Simulation summary

crystal & method & remark & result \\
\hline
Pnma TiSi(001) on R-3m Sb(01-15), fit 2 & r²SCAN+rVV10 & - & work per unit area to separate the interface into two free surfaces 1.09 J/m²; minimum atom–atom distance between film and substrate 2.66 Å; junction contact potential -0.191 eV \\
NiSb₂ (010)/Pd (100) & r²SCAN+rVV10 & - & work per unit area to separate the interface into two free surfaces 2.96 J/m²; minimum atom–atom distance between film and substrate 2.49 Å; junction contact potential -0.534 eV \\
Fm-3m Ag(111) on P-421c Pd4Se(110) & r²SCAN+rVV10 & - & work per unit area to separate the interface into two free surfaces 2.60 J/m²; minimum atom–atom distance between film and substrate 2.59 Å; junction contact potential -0.140 eV \\
Ir (111)/NiAl (111) & r²SCAN+rVV10 & - & work per unit area to separate the interface into two free surfaces 4.18 J/m²; minimum atom–atom distance between film and substrate 2.35 Å; junction contact potential 1.21 eV \\
RuO₂ (100)/AlP (110) & r²SCAN+rVV10 & this method failed a lab check: work of separation & work per unit area to separate the interface into two free surfaces 2.11 J/m² \\
P63/mmc Ti3SiC2(0001) on Pnma BaCO3(100) & r²SCAN+rVV10 & this method failed a lab check: work of separation & work per unit area to separate the interface into two free surfaces 1.57 J/m² \\
Pca21 ZrO2(100) on Fm-3m Cs2PtCl6(100) & r²SCAN+rVV10 & - & work per unit area to separate the interface into two free surfaces 0.249 J/m²; minimum atom–atom distance between film and substrate 3.08 Å; potential step due to the interface dipole 1.37 eV \\
V₂GaC (0001)/Ge (111) & r²SCAN+rVV10 & this method failed a lab check: work of separation & work per unit area to separate the interface into two free surfaces 3.11 J/m² \\
TiC (100)/Ba₂TiO₄ (001) & r²SCAN+rVV10 & this method failed a lab check: work of separation & work per unit area to separate the interface into two free surfaces 0.628 J/m² \\
P63/mmc MoS2(0001) on Fm-3m Ar(111) & r²SCAN+rVV10 & - & work per unit area to separate the interface into two free surfaces 0.143 J/m²; minimum atom–atom distance between film and substrate 3.76 Å; potential step due to the interface dipole 0.0638 eV \\
CuAu (101)/Ta₂C (011̄1) & r²SCAN+rVV10 & - & reversible work per unit area to separate the interface into two free surfaces 2.99 J/m²; work of adhesion (limited to the metal's work of cohesion) 2.81 J/m²; contact angle 0 degrees; interface spacing 2.10 Å \\
Pm-3m CsAu(110) on P63/mmc MoSe2(0001) & r²SCAN+rVV10 & - & work per unit area to separate the interface into two free surfaces 0.368 J/m²; minimum atom–atom distance between film and substrate 3.43 Å; potential step due to the interface dipole -0.915 eV \\